Computed values

formula & space group & system & theory & remark & energy of formation [eV] \\
\hline
RbNaHgF6 & P312 & neutral F vacancy, 27-atom cell, from the pure elements & SevenNet-l3i5 (machine-learned potential) & - & 0.61 \\
PbSnSSe & Cm & point defect S$_{Pb}^{0}$ (site 1 of 2), 36-atom cell, chemical potentials of the pure elements & r2SCAN meta-GGA & - & 1.95 \\
ordered ScP$_{0.5}$As$_{0.5}$ & P6$_{3}$/mmc & point defect V$_{Sc}^{0}$, 32-atom cell, chemical potentials of the pure elements & PET-OMAD-S (machine-learned potential) & - & 5.81 \\
Hf$_{5}$In$_{3}$ & P6$_{3}$/mcm & point defect Hf$_{i}^{0}$, supercell size: 32 atoms, chemical potential limit: In-rich & HSE06 hybrid DFT & doubtful: it includes the strain energy of another functional's geometry & 3.18 \\